* monoclinic ordered Ga0.5Al0.5As in P21/m: PET-OMAD-S (machine-learned potential) atomic volume 23.4 Å³/atom